Crystal  Case  Theory  Remark  Result
silicon-I  divacancy (V2), charge -1, spin 1/2, about Cs symmetry, nucleus: Si with 3 Si at 2.34 to 2.35 Å, with the most spin  HSE06  the ground state is unsure; may not be the lowest state of this charge; may be spin-contaminated; not the lowest state that a search found  spin density integrated over the atom's Voronoi cell 0.437 electrons; atomic s spin population ρs (PAW sphere) 0.041 electrons; PAW-sphere p spin population of the atom 0.139 electrons
amorphous mixed oxide of indium, gallium and zinc in the atomic proportions 3:2:1  O atom (bonded to 3 Ga; 3.71 Å from the defect) at an O vacancy (charge +2; the missing O was bonded to 4 In; nearest metals In at 2.4 Å, In at 2.6 Å, In at 2.6 Å, In at 2.7 Å and Ga at 3.8 Å)  r2SCAN  not checked against measurements; a learned potential made the glass; without the cell's charged background, about 0.2 eV higher per unit of positive charge; with the core hole its sign may differ  initial-state O 1s binding energy relative to the average for oxygen in the defect-free film 0.38 eV; initial-state ΔBE(O 1s) vs. the same atom without the defect -0.07 eV